1. ZrSi2N4 [Imma]: PBE bulk modulus B0 230 GPa
2. LuHf2TaO8 [P2]: r2SCAN theoretical direct band gap 4.79 eV
3. Ti2Re [I4/mmm]: r2SCAN average volume per atom 16.0 Å³ per atom
4. SrAu2ThO4 [P2/m]: HSE06 formation energy -2.20 eV per atom
5. TbMn2Ge2 [I4/mmm]: PBE average volume per atom 16.9 Å³ per atom
6. Sr2CuNiO4 [P42/mcm]: r2SCAN average volume per atom 13.2 Å³ per atom
7. GeTa4O12 [I-4]: r2SCAN average volume per atom 13.0 Å³ per atom
8. dolomite calcium magnesium dicarbonate [R-3]: r2SCAN density ρ 2.88 g/cm^3, E_compound − E_competing phases -6 meV atom⁻¹, cohesive energy 5.93 eV per atom [lab value: density 2.8 g/cm³ (dolomite, average for mineral)]
9. BiCdO2Cl [Cmcm]: HSE06 theoretical direct band gap 3.05 eV
10. Na2SrP4O12 [P4/nbm]: DD-r2SCANH with spin-orbit coupling difference between the lowest direct and fundamental band gaps (E_dir − Eg) in DD-r2SCANH 0.00 eV
11. CoO (cobaltous oxide) [C2/m]: r2SCAN+U total magnetic moment per atom 0.00 Bohr magnetons per atom
12. CsCoF6 [C2/m]: r2SCAN+U formation energy -1.98 eV per atom
13. LaYNb2O8 [I-4]: r2SCAN total magnetic moment per atom 0.00 Bohr magnetons per atom
14. KTaSiS5 [P-1]: r2SCAN+rVV10 density ρ 3.04 g/cm^3, E_compound − E_competing phases 73 meV atom⁻¹, cohesive energy 4.74 eV per atom
15. Y2Sc3Cu5Ge5 [R3m]: r2SCAN formation energy -0.70 eV per atom
16. Li4CaS3 [P-43m]: HSE06 theoretical energy gap 2.14 eV
17. KAg3Se2 [C2/m]: r2SCAN density ρ 5.96 g/cm^3, E_compound − E_competing phases -8 meV atom⁻¹, cohesive energy 2.93 eV per atom
18. Ag2PdCl6 [P-31m], gap: own, wavelength: 1100, thickness: 500: r2SCAN theoretical absorption onset offset E_onset − Eg 0.32 eV, theoretical EP at the smallest direct gap 0.26 eV, spread of the absorption onset energy E_onset between polarisations 0.06 eV, linear absorption coefficient at a wavelength of 1100 nm 38.89 per μm, photovoltaic efficiency limit for an absorber thickness of 500 nm 7.8 %, index of refraction n for 1100 nm light 5.04
19. GaBr (gallium monobromide) [Pnma]: r2SCAN+rVV10 density ρ 4.69 g/cm^3, cohesive energy 2.78 eV per atom
20. Li2RhSi3 [P63/mmc]: PBE average volume per atom 14.3 Å³ per atom
21. Co2VO4 [Fd-3m]: PBEsol, harmonic softest optical mode frequency at q = 0 in GGA-PBEsol (negative if unstable) 122 cm^-1, highest zone-centre vibrational frequency in PBEsol neglecting LO–TO splitting 674 cm^-1, lowest phonon frequency at cell-doubling q-points (PBEsol, negative if imaginary) 55 cm^-1, GGA-PBEsol frequency of the leading phonon instability (negative, 0 if absent) 0 cm^-1, highest phonon frequency calculated with PBEsol 705 cm^-1, PBEsol mean phonon frequency ⟨ω⟩ 320 cm^-1
22. Li2ZrPd2As2 [R-3m]: r2SCAN total magnetic moment per atom 0.00 Bohr magnetons per atom
23. Fe3CoB2 [Fmm2]: r2SCAN density ρ 7.63 g/cm^3, E_compound − E_competing phases 18 meV atom⁻¹, cohesive energy 5.42 eV per atom, electronic DOS g(EF) 0.50 per eV per atom
24. CsHSO4·H2O [P1]: r2SCAN+rVV10 density ρ 2.92 g/cm^3, E_compound − E_competing phases 25 meV atom⁻¹, cohesive energy 4.01 eV per atom